Simulation summary

Crystal & Symmetry & Case & Functional & Remark & ω$_{max}$(Γ) [cm^-1] & observed \\
\hline
AlGa$_{3}$In$_{2}$P$_{6}$ & Pmm2 & - & PET-MAD-S 1.6 (machine-learned potential) & without LO-TO splitting & 434 & - \\
GaInTe$_{3}$ & P2$_{1}$/m & - & HSE06+D3(BJ) & without LO-TO splitting & 235 & - \\
PtPd & C2/m & - & r2SCAN & without LO-TO splitting & 214 & - \\
In$_{4}$P$_{3}$As & Amm2 & - & r2SCAN & without LO-TO splitting & 322 & - \\
TaHf$_{2}$Se$_{4}$Te$_{2}$ & C2/m & - & rev-vdW-DF2 & without LO-TO splitting & 219 & - \\
W & Pm-3n & -2.4% biaxial strain in the (110) plane & r2SCAN & without LO-TO splitting & 275 & - \\
Ba$_{2}$Zn$_{2}$SiPb & P$\bar{6}$m2 & - & PET-OMat-S (machine-learned potential) & without LO-TO splitting & 199 & - \\
rock salt ZrC & Fm$\bar{3}$m & +1% axial strain in the [111] direction & HSE06 & without LO-TO splitting & 413 & unstrained ZrC (Fm-3m): zone-centre TO phonon 13 THz, or 434 cm⁻¹ (zone-centre optical mode, TO and LO not distinguished) \\